Computed values

Within r²SCAN+rVV10, Ga2SnBi2 (I4/mmm, #139) is found to have a bulk modulus B of 55 GPa.
NaPd3P6 (C2/c) was studied in GGA-PBEsol, where its G equals 53 GPa and its modulus of elasticity in tension equals 137 GPa.